## tetragonal ScCr₂Ge₂ [I4/mmm, No. 139]
SOGGA results
mean density of states in a window of roughly ±0.2 eV centred on EF: 0.502 states/eV per atom
largest atomic spin magnetic moment: 1.940 μB

## tetragonal Os₄FeGa₅ [P4/mmm, No. 123], under biaxial strain of -1.6% in the (110) plane
PBEsol results
mean density of states in a window of roughly ±0.2 eV centred on EF: 0.814 states/eV per atom
spin polarization near EF: -14.77 %
largest atomic spin magnetic moment: 0.925 μB
mean in-plane normal stress in the tension-positive convention: -7.718 GPa